crystal & case & theory & remark & result \\
\hline
bare W(110) & trimethylaluminium adsorbed on a full inhibitor layer of butanethiol (bound by BuSH → C4H9* + S* + ½ H2; 2.7 per nm²), 1.48 nm² cell & transition-state theory on optB88-vdW//r2SCAN+rVV10 & not checked against measurements; with estimated vibrations & Arrhenius activation energy E$_a$,des for desorption of the intact molecule, T = 250 °C 1.03 eV; log10 of the first-order rate constant for molecular desorption in s⁻¹ at 150 °C 6.9; log10 of the first-order rate constant for molecular desorption in s⁻¹ at 250 °C 9.3; log10 of the first-order rate constant for molecular desorption in s⁻¹ at 350 °C 10.9 \\
amorphous SiO$_2$ with 4.1×10¹⁴ OH/cm² & H2O adsorbed on a full inhibitor layer of methanesulfonic acid (bound by MeSO3H + OH* → CH3SO3* + H2O; 3.4 per nm²), in-plane cell area 1.45 nm² & transition-state theory on r2SCAN+rVV10 & this method missed its lab check on layers' densities and losses; one patch of a glass that a learned potential made; the slab has a lower form & Arrhenius activation energy E$_a$,des for desorption of the intact molecule, T = 250 °C 0.49 eV; log10 A (s⁻¹), molecular desorption, 250 °C 15.3; log10 of the first-order rate constant for molecular desorption in s⁻¹ at 150 °C 9.4; log10 of the first-order rate constant for molecular desorption in s⁻¹ at 250 °C 10.6; log10 of the first-order rate constant for molecular desorption in s⁻¹ at 350 °C 11.3; log10 of the first-order rate constant for molecular desorption in s⁻¹ at 450 °C 11.8 \\
Ru (0001), bare & HfCl4 adsorbed on a full inhibitor layer of trimethoxy(propyl)silane (bound by Si(nPr)(OMe)3 → SiC6H15O3* + ½ H2; 1.9 per nm²), in-plane cell area 1.57 nm² & transition-state theory on r2SCAN+rVV10 & not checked against measurements; with estimated vibrations & Arrhenius activation energy E$_a$,des for desorption of the intact molecule, T = 250 °C 0.86 eV; log10 A (s⁻¹), molecular desorption, 250 °C 17.0; log10 of the first-order rate constant for molecular desorption in s⁻¹ at 150 °C 6.7; log10 of the first-order rate constant for molecular desorption in s⁻¹ at 250 °C 8.7; log10 of the first-order rate constant for molecular desorption in s⁻¹ at 350 °C 10.0 \\
bare (100) face of TiN & MoCl5 adsorbed on a full inhibitor layer of 1,3-dimethylimidazol-2-ylidene (bound by IMe → C5H7N2* + ½ H2; 3.4 per nm²), less one molecule per cell,, in-plane cell area 1.78 nm² & transition-state theory on optB88-vdW//r2SCAN+rVV10 & not checked against measurements; its electronic state is in doubt; with estimated vibrations & Arrhenius activation energy E$_a$,des for desorption of the intact molecule, T = 400 °C 5.24 eV; log10 of the first-order rate constant for molecular desorption in s⁻¹ at 250 °C -31.3; log10 of the first-order rate constant for molecular desorption in s⁻¹ at 400 °C -20.0; log10 of the first-order rate constant for molecular desorption in s⁻¹ at 550 °C -12.8 \\